DFT results

| Compound | Symmetry | System | Theory | a-axis length [Å] | Cell length b [Å] | Cell length c [Å] | Mean dopant–neighbour distance over the 6 closest atoms [Å] | Volume change per atom [%] |
|---|---|---|---|---|---|---|---|---|
| W4S3Se5 | Pm | Ta substituting for W (site 3 of 4), 25% Ta | r2SCAN+D3(BJ) | 5.703 | 3.289 | 12.71 | 2.505 | 1.604 |